Calculated properties

hafnium oxide [Pca21], Ta dopant on a Hf site (Ta_Hf), M_tot = 1 μ_B at q = -4, M_tot = 0 μ_B at q = -5 by DFT-r2SCAN (remark: an unsure charge correction; such barriers missed their lab check, and real ones can be far lower) → classical barrier for electron capture at charge state -4 (configuration-coordinate diagram) 0.15 eV, electron capture barrier from Marcus theory (initial charge state -4) 0.15 eV
β-silicon nitride, Rh at an interstitial site (Rh_i), M_tot = 2 μ_B at q = +1, M_tot = 1 μ_B at q = 0 by DD-r2SCAN (remark: from an extrapolated curve; such barriers missed their lab check, and real ones can be far lower) → classical barrier to hole trapping by the defect in charge state 0, from configuration-coordinate curves 1.69 eV